DFT results

- Si2CN4 in Aea2, Ru on Si's site: HSE06 nearest-neighbor Ru-N distance (charge state +1) 1.82 Å, Ru off-site displacement, q = +1 0.19 Å, nearest-neighbor Ru-N distance (charge state 0) 1.85 Å, Ru off-site displacement, q = 0 0.25 Å, nearest-neighbor Ru-N distance (charge state -1) 1.96 Å, Ru off-site displacement, q = -1 0.35 Å